Simulation summary

With r2SCAN meta-GGA, we obtain for an In atom (bonded to 6 O at 2.11 to 2.29 Å) in amorphous indium gallium zinc oxide with an atomic ratio of In:Ga:Zn = 3:1:1 (defect-free, quenched sample 4) (remark: such values missed their lab check, which had only other elements; a learned potential made the glass) a ¹¹⁵In NMR quadrupolar coupling parameter C_Q of 130 MHz and a quadrupolar asymmetry parameter η_Q of 0.89.
With r2SCAN meta-GGA, we obtain for an In atom (bonded to 5 O; to 6 O without the defect; 2.41 Å from the defect) at interstitial H (charge -1; as a hydroxyl; nearest metals Ga at 2.3 Å, In at 2.4 Å, Ga at 2.4 Å, Ga at 2.6 Å and In at 3.0 Å) in am-InGaZnO4 (remark: such values missed their lab check, which had only other elements; a learned potential made the glass; metals trap two of the electrons, and in HSE06 such forms are almost never as stable as charge +1; includes a lasting rearrangement of the glass) a ¹¹⁵In NMR quadrupolar coupling parameter C_Q of 172 MHz and a quadrupolar asymmetry parameter η_Q of 0.61.
Calculations on an In atom (bonded to 6 O; 2.64 Å from the defect) at interstitial H (charge -1; as a hydroxyl; nearest metals Ga at 2.4 Å, In at 2.5 Å, Ga at 2.6 Å, In at 2.6 Å and In at 2.7 Å) in a-InGaO (In:Ga = 2:1) with HSE06 on r2SCAN geometries (remark: such values missed their lab check, which had only other elements; a learned potential made the glass; metals trap two of the electrons, and in HSE06 such forms are almost never as stable as charge +1) yield a ¹¹⁵In NMR quadrupolar coupling parameter C_Q of -460 MHz.
With HSE06 on r2SCAN geometries, we obtain for an In atom (bonded to 5 O; to 6 O without the defect; 2.52 Å from the defect) at interstitial H (charge -1; as a hydroxyl; nearest metals Ga at 2.4 Å, Ga at 2.4 Å, In at 2.5 Å, In at 2.6 Å and Ga at 3.0 Å) in a-InGaO (In:Ga = 1:5) (remark: such values missed their lab check, which had only other elements; a learned potential made the glass; metals trap two of the electrons, and in HSE06 such forms are almost never as stable as charge +1) a ¹¹⁵In NMR quadrupolar coupling parameter C_Q of -277 MHz.
Calculations on an In atom (bonded to 5 O; to 4 O without the defect; 3.37 Å from the defect) at an O vacancy (charge +2; the missing O was bonded to 3 In and 1 Zn; nearest metals In at 2.4 Å, Zn at 2.5 Å, In at 2.6 Å, In at 2.6 Å and In at 3.4 Å) in amorphous indium gallium zinc oxide with an atomic ratio of In:Ga:Zn = 2:1:1 with HSE06 on r2SCAN geometries (remark: such values missed their lab check, which had only other elements; a learned potential made the glass; the sign means little, as η is near 1) yield a ¹¹⁵In NMR quadrupolar coupling parameter C_Q of -331 MHz.
Calculations on an In atom (bonded to 6 O at 2.06 to 2.29 Å) in amorphous indium gallium zinc oxide with an atomic ratio of In:Ga:Zn = 1:1:2 (defect-free, quenched sample 4) with r2SCAN with semicore states (remark: such values missed their lab check, which had only other elements; a learned potential made the glass) yield a ¹¹⁵In NMR quadrupolar coupling parameter C_Q of 167 MHz.
Calculations on an In atom (bonded to 4 O and 1 H; to 5 O without the defect; 1.91 Å from the defect) at an O vacancy holding two H (charge 0; as two H on metals; the missing O was bonded to 1 In, 2 Ga and 1 Zn; nearest metals Ga at 1.8 Å, Ga at 2.1 Å, In at 2.1 Å, Zn at 2.6 Å and Zn at 3.6 Å) in amorphous indium gallium zinc oxide with an atomic ratio of In:Ga:Zn = 1:2:1 with LAK on r2SCAN geometries (remark: such values missed their lab check, which had only other elements; a learned potential made the glass) yield a ¹¹⁵In NMR quadrupolar coupling parameter C_Q of 354 MHz.
Calculations on an In atom (bonded to 5 O and 1 H; to 6 O without the defect; 1.97 Å from the defect) at an O vacancy holding one H (charge +1; as H on metal; the missing O was bonded to 1 In and 3 Zn; nearest metals Zn at 1.7 Å, In at 2.2 Å, Zn at 2.4 Å, Zn at 2.5 Å and In at 3.3 Å) in a-InZnO (In:Zn = 1:1) with HSE06 on r2SCAN geometries (remark: such values missed their lab check, which had only other elements; a learned potential made the glass) yield a ¹¹⁵In NMR quadrupolar coupling parameter C_Q of -66 MHz.
With r2SCAN meta-GGA, we obtain for an In atom (bonded to 6 O; 3.64 Å from the defect) at an O vacancy holding one H (charge +1; as H on metal; the missing O was bonded to 3 In and 1 Zn; nearest metals Zn at 1.9 Å, In at 2.1 Å, In at 2.2 Å, In at 2.4 Å and In at 3.6 Å) in amorphous In-Ga-Zn oxide (In:Ga:Zn = 4:1:1) (remark: such values missed their lab check, which had only other elements; a learned potential made the glass; the sign means little, as η is near 1) a ¹¹⁵In NMR quadrupolar coupling parameter C_Q of 115 MHz and a quadrupolar asymmetry parameter η_Q of 0.90.
With r2SCAN meta-GGA, we obtain for an In atom (bonded to 5 O; 3.51 Å from the defect) at interstitial H (charge -1; as H on metal; nearest metals In at 2.0 Å, In at 2.0 Å, In at 2.5 Å, In at 3.0 Å and Zn at 3.1 Å) in amorphous indium gallium zinc oxide with an atomic ratio of In:Ga:Zn = 10:1:1 (remark: such values missed their lab check, which had only other elements; a learned potential made the glass; usually not the lowest form at this charge) a ¹¹⁵In NMR quadrupolar coupling parameter C_Q of 79 MHz and a quadrupolar asymmetry parameter η_Q of 0.37.
Calculations on an In atom (bonded to 6 O; to 5 O without the defect; 3.88 Å from the defect) at an O vacancy (charge +2; the missing O was bonded to 3 In and 1 Zn; nearest metals In at 2.1 Å, In at 2.2 Å, Zn at 2.3 Å, In at 2.7 Å and Zn at 3.2 Å) in amorphous In-Zn oxide (In:Zn = 2:1) with HSE06 on r2SCAN geometries (remark: such values missed their lab check, which had only other elements; a learned potential made the glass; includes a lasting rearrangement of the glass; the sign means little, as η is near 1) yield a ¹¹⁵In NMR quadrupolar coupling parameter C_Q of -130 MHz.
With r2SCAN meta-GGA, we obtain for an In atom (with a share of the trapped electrons; neighbours O at 2.14, 2.15, 2.19, 2.25 and 2.41 Å; nearest metal In at 2.85 Å; 1.7 Å from the defect) at an O vacancy (charge 0; the missing O was bonded to 2 In, 1 Ga and 1 Zn; nearest metals In at 1.5 Å, In at 1.7 Å, Ga at 2.3 Å, Zn at 2.9 Å and Ga at 3.4 Å) in amorphous indium gallium zinc oxide with an atomic ratio of In:Ga:Zn = 3:1:2 (remark: such values missed their lab check, which had only other elements; a learned potential made the glass; includes a lasting rearrangement of the glass) a ¹¹⁵In NMR quadrupolar coupling parameter C_Q of -117 MHz and a quadrupolar asymmetry parameter η_Q of 0.73.
Calculations on an In atom (bonded to 5 O at 2.08 to 2.17 Å) in a-InGaO (In:Ga = 3:1) (defect-free, quenched sample 4) with HSE06 on r2SCAN geometries (remark: such values missed their lab check, which had only other elements; a learned potential made the glass) yield a ¹¹⁵In NMR quadrupolar coupling parameter C_Q of 200 MHz.
Calculations on an In atom (bonded to 6 O; 3.96 Å from the defect) at an O vacancy holding one H (charge +1; as H on metal; the missing O was bonded to 3 In and 1 Zn; nearest metals Zn at 1.8 Å, In at 2.2 Å, In at 2.3 Å, In at 2.5 Å and In at 3.6 Å) in amorphous In-Ga-Zn oxide (In:Ga:Zn = 5:1:3) with LAK on r2SCAN geometries (remark: such values missed their lab check, which had only other elements; a learned potential made the glass) yield a ¹¹⁵In NMR quadrupolar coupling parameter C_Q of 186 MHz.
With LAK on r2SCAN geometries, we obtain for an In atom (bonded to 6 O; 3.12 Å from the defect) at interstitial H (charge +1; as a hydroxyl; nearest metals Zn at 2.4 Å, Zn at 2.6 Å, Zn at 2.6 Å, Zn at 2.6 Å and Zn at 2.7 Å) in a-InZnO (In:Zn = 1:2) (remark: such values missed their lab check, which had only other elements; a learned potential made the glass; the structure isn't a minimum in HSE06) a ¹¹⁵In NMR quadrupolar coupling parameter C_Q of 161 MHz.
With r2SCAN meta-GGA, we obtain for an In atom (bonded to 6 O; 2.71 Å from the defect) at interstitial H (charge +1; as a hydroxyl; nearest metals Ga at 2.5 Å, In at 2.7 Å, Ga at 2.8 Å, In at 3.1 Å and Ga at 3.2 Å) in amorphous indium gallium zinc oxide with an atomic ratio of In:Ga:Zn = 1:4:1 (remark: such values missed their lab check, which had only other elements; a learned potential made the glass) a ¹¹⁵In NMR quadrupolar coupling parameter C_Q of 136 MHz and a quadrupolar asymmetry parameter η_Q of 0.84.
Calculations on an In atom (bonded to 5 O at 2.10 to 2.33 Å) in a-InZnO (In:Zn = 5:1) (defect-free, quenched sample 1) with LAK on r2SCAN geometries (remark: such values missed their lab check, which had only other elements; a learned potential made the glass) yield a ¹¹⁵In NMR quadrupolar coupling parameter C_Q of -271 MHz.
Calculations on an In atom (bonded to 6 O at 2.09 to 2.41 Å) in amorphous indium gallium zinc oxide with an atomic ratio of In:Ga:Zn = 1:3:2 (defect-free, quenched sample 3) with r2SCAN with semicore states (remark: such values missed their lab check, which had only other elements; a learned potential made the glass; the sign means little, as η is near 1) yield a ¹¹⁵In NMR quadrupolar coupling parameter C_Q of -99 MHz.
With HSE06 on r2SCAN geometries, we obtain for an In atom (bonded to 5 O at 2.05 to 2.27 Å) in amorphous indium gallium zinc oxide with an atomic ratio of In:Ga:Zn = 2:1:2 (defect-free, quenched sample 4) (remark: such values missed their lab check, which had only other elements; a learned potential made the glass) a ¹¹⁵In NMR quadrupolar coupling parameter C_Q of 267 MHz.
With HSE06 on r2SCAN geometries, we obtain for an In atom (bonded to 6 O; 3.61 Å from the defect) at an O vacancy holding one H (charge -1; as H on metal; the missing O was bonded to 1 In and 3 Zn; nearest metals Zn at 1.5 Å, Zn at 1.7 Å, Zn at 1.8 Å, Zn at 2.6 Å and Zn at 2.9 Å) in a-InZnO (In:Zn = 1:3) (remark: such values missed their lab check, which had only other elements; a learned potential made the glass; metals trap two of the electrons, and in HSE06 such forms are almost never as stable as charge +1) a ¹¹⁵In NMR quadrupolar coupling parameter C_Q of 149 MHz.
With r2SCAN meta-GGA, we obtain for an In atom (bonded to 5 O at 2.06 to 2.23 Å) in am-In2O3 (defect-free, quenched sample 3) (remark: such values missed their lab check, which had only other elements; a learned potential made the glass) a ¹¹⁵In NMR quadrupolar coupling parameter C_Q of 320 MHz and a quadrupolar asymmetry parameter η_Q of 0.68.
Calculations on an In atom (bonded to 6 O; 3.87 Å from the defect) at an O vacancy holding one H (charge +1; as H on metal; the missing O was bonded to 1 In, 1 Ga and 2 Zn; nearest metals Zn at 1.8 Å, Zn at 2.1 Å, In at 2.5 Å, Ga at 2.9 Å and Zn at 3.4 Å) in amorphous indium gallium zinc oxide with an atomic ratio of In:Ga:Zn = 4:2:3 with LAK on r2SCAN geometries (remark: such values missed their lab check, which had only other elements; a learned potential made the glass) yield a ¹¹⁵In NMR quadrupolar coupling parameter C_Q of -154 MHz.
Calculations on an In atom (bonded to 5 O at 2.10 to 2.23 Å) in amorphous indium gallium zinc oxide with an atomic ratio of In:Ga:Zn = 2:2:1 (defect-free, quenched sample 5) with r2SCAN with semicore states (remark: such values missed their lab check, which had only other elements; a learned potential made the glass; the sign means little, as η is near 1) yield a ¹¹⁵In NMR quadrupolar coupling parameter C_Q of -222 MHz.
Calculations on an In atom (bonded to 5 O; 3.90 Å from the defect) at an O vacancy holding one H (charge -1; as H on metal; the missing O was bonded to 1 In and 2 Ga; nearest metals Ga at 1.8 Å, Ga at 1.8 Å, In at 2.1 Å, Ga at 3.6 Å and Ga at 3.6 Å) in amorphous indium gallium zinc oxide with an atomic ratio of In:Ga:Zn = 2:3:1 with LAK on r2SCAN geometries (remark: such values missed their lab check, which had only other elements; a learned potential made the glass; it may ionize in a larger cell; metals trap two of the electrons, and in HSE06 such forms are almost never as stable as charge +1) yield a ¹¹⁵In NMR quadrupolar coupling parameter C_Q of -142 MHz.
Calculations on an In atom (bonded to 5 O at 2.08 to 2.31 Å) in a-InGaO (In:Ga = 1:1) (defect-free, quenched sample 2) with r2SCAN meta-GGA (remark: such values missed their lab check, which had only other elements; a learned potential made the glass) yield a ¹¹⁵In NMR quadrupolar coupling parameter C_Q of -159 MHz and a quadrupolar asymmetry parameter η_Q of 0.52.